Computed values

Fe2Ge (I4/mmm), (110) slab, 10.8-Å-thick slab
functional: r2SCAN+rVV10
remark: doubtful: it includes the strain energy of another functional's geometry
specific surface energy: 1.3 J/m2

RbO2F2 (C2/m), (010) slab, 8.8-Å-thick slab
functional: optB86b-vdW
remark: doubtful: it includes the strain energy of another functional's geometry
specific surface energy: 0.1 J/m2

Co5Pt4Ni4 (I4/m), (110) slab, 13.0-Å-thick slab
functional: r²SCAN
specific surface energy: 2.4 J/m2

SnGe8C (R3m), (11-20) slab, 3.9-Å-thick slab
functional: PBEsol
specific surface energy: 0.6 J/m2

Sr2PtZn (P21/m), (100) surface, 17.3 Å film
functional: N12
remark: doubtful: it includes the strain energy of another functional's geometry
specific surface energy: 0.5 J/m2

ordered Cd0.2Hg0.8S0.4Se0.6 (I-4m2), (100) slab, 8.5-Å-thick slab
functional: LDA
remark: doubtful: it includes the strain energy of another functional's geometry
specific surface energy: 0.4 J/m2

MgAgCl3 (R-3), (11-20) slab, 13.0-Å-thick slab
functional: HISS
remark: doubtful: it includes the strain energy of another functional's geometry
specific surface energy: 0.2 J/m2

La2Pt2In (P4/mbm), (100) surface, 7.8 Å film
functional: PET-MAD-S 1.6 (machine-learned potential)
specific surface energy: 1.2 J/m2

EuHg (Pm-3m), (110) surface, 13.4 Å film
functional: HSE06
remark: doubtful: it includes the strain energy of another functional's geometry
specific surface energy: 0.6 J/m2

BaLa2Pt (R-3m), (11-20) slab, 8.4-Å-thick slab
functional: HISS
remark: doubtful: it includes the strain energy of another functional's geometry
specific surface energy: 0.7 J/m2

BaGa2Al4 (Cmmm), (110) slab, 8.6-Å-thick slab
functional: HSE06
remark: doubtful: it includes the strain energy of another functional's geometry
specific surface energy: 0.7 J/m2

BaPtSi3 (I4mm), (100) slab, 6.6-Å-thick slab
functional: r²SCAN
specific surface energy: 0.9 J/m2

Co2ZnSi (P4/mmm), (110) slab, 3.8-Å-thick slab
functional: SevenNet-l3i5 (machine-learned potential)
specific surface energy: 1.7 J/m2

LaZr2Ir2 (I4/mmm), (100) slab, 9.0-Å-thick slab
functional: BEEF-vdW
remark: doubtful: it includes the strain energy of another functional's geometry
specific surface energy: 1.6 J/m2

Ni3Ge2 (R-3m), (0001) slab, 6.1-Å-thick slab
functional: LDA
remark: doubtful: it includes the strain energy of another functional's geometry
specific surface energy: 1.9 J/m2

Mg2Rh3In (P4/mmm), (110) slab, 6.6-Å-thick slab
functional: r²SCAN
specific surface energy: 1.7 J/m2

ordered Cd0.5Hg0.5O (R-3m), (11-20) slab, 7.0-Å-thick slab
functional: SOGGA
specific surface energy: 0.5 J/m2

K2MgGeS4 (I-42m), (100) slab, 3.8-Å-thick slab
functional: HSE06
specific surface energy: 0.2 J/m2

Ca3InO (P6_3/mmc), (11-20) slab, 6.8-Å-thick slab
functional: r²SCAN
specific surface energy: 0.9 J/m2

Cs2CuMnCl6 (I4/mmm), (100) slab, 10.8-Å-thick slab
functional: PBEsol
specific surface energy: 0.1 J/m2

ordered Mg0.5Zn0.5Se (Pmn2_1), (100) slab, 8.2-Å-thick slab
functional: SevenNet-0 (machine-learned potential)
specific surface energy: 0.4 J/m2

CrNi5 (P-62m), (10-10) surface, 14.7 Å film
functional: r²SCAN
remark: doubtful
specific surface energy: 2.6 J/m2

ZrGeO4 (I4_1/amd), (110) slab, 9.5-Å-thick slab
functional: SevenNet-l3i5+D3(BJ) (machine-learned potential)
specific surface energy: 1.4 J/m2

Ni2GaP (P2_1/c), (001) slab, 7.8-Å-thick slab
functional: BEEF-vdW
remark: doubtful: it includes the strain energy of another functional's geometry
specific surface energy: 1.6 J/m2

Nb6WRh (I4/mmm), (100) slab, 4.6-Å-thick slab
functional: HSE06
remark: doubtful: it includes the strain energy of another functional's geometry
specific surface energy: 2.6 J/m2

Ni3Cu (C2/m), (010) slab, 3.7-Å-thick slab
functional: MEAM (force field)
specific surface energy: 1.8 J/m2

Sc4HfAl2 (R-3m), (0001) surface, 21.8 Å film
functional: MS1
remark: doubtful: it includes the strain energy of another functional's geometry
specific surface energy: 1.2 J/m2

Au3Ag3Al2 (P-62m), (10-10) slab, 18.8-Å-thick slab
functional: PET-OMat-S (machine-learned potential)
specific surface energy: 1.0 J/m2

Mg2STe (I-42d), (110) surface, 4.3 Å film
functional: r²SCAN
specific surface energy: 0.4 J/m2

YZrP2 (R-3m), (10-10) slab, 6.6-Å-thick slab
functional: HSE06
remark: doubtful: it includes the strain energy of another functional's geometry
specific surface energy: 2.0 J/m2

VPd (Pnma), (100) slab, 4.6-Å-thick slab
functional: PBEsol
specific surface energy: 2.0 J/m2

CdGa2HfO6 (P-3m1), (10-10) slab, 8.9-Å-thick slab
functional: HSE06
specific surface energy: 0.6 J/m2